Calculated properties

Within DFT (r2SCAN), monoclinic Br3 I1 V2 [Pc] is found to have an E_f of -1.09 eV per atom.
Within r2SCAN+U, monoclinic Ca2Ni3O6 (calcium nickel oxide) [C2/m] (remark: the magnetic order is undecided) is found to have a net magnetization of 0.00 μB per atom.
Within r2SCAN+rVV10, Cu2ZnSiSe4 [I-4] is found to have a V/N of 20.9 Å³/atom.
Within DFT (r2SCAN), orthorhombic EuDy2S4 (europium dysprosium sulfide) [Pnma] is found to have an E_f of -2.45 eV per atom.
Within DFT (r2SCAN), orthorhombic RhH3 (rhodium hydride) [Immm] (treated as non-magnetic) is found to have a density ρ of 6.48 g/cm^3 and a D(EF) of 0.169 per eV per atom.
Within hybrid DFT (HSE06), alpha-HfNI is found to have a theoretical lowest direct bandgap of 2.63 eV.
tetragonal RbMnBiTe (rubidium manganese bismuth telluride) [I4/mmm] was studied in DFT (r2SCAN), where its largest local moment equals 4.02 μ_B, its magnetisation μ0M equals 0.00 T, its absolute spin polarisation at the Fermi level equals 0.0 % and its FM stabilisation energy against the most favourable competing order equals -74 meV per magnetic atom.
Within DFT-PBE, tetragonal TmIr4B4 (thulium iridium boride) [P42/n] is found to have a V/N of 12.8 Å³/atom.
Within r2SCAN+rVV10, orthorhombic Bi2 Cl3 I3 [Fdd2] is found to have a theoretical E_gap of 2.90 eV.
Within r2SCAN+U, trigonal Al1 Cr1 O6 Sb1 [P312] is found to have a V/N of 9.7 Å³/atom.
Within r2SCAN+rVV10, orthorhombic Rb2AgVS4 (rubidium silver vanadium sulfide) [Fddd] is found to have a density ρ of 3.46 g/cm^3, an E_hull (compound itself excluded from the hull) of -33 meV atom⁻¹ and an atomisation energy per atom of 3.88 eV per atom.
tetragonal Mn1 O4 Sb1 [I41md] was studied in r2SCAN+rVV10, where its density ρ equals 6.11 g/cm^3 and its D(EF) equals 0.125 per eV per atom.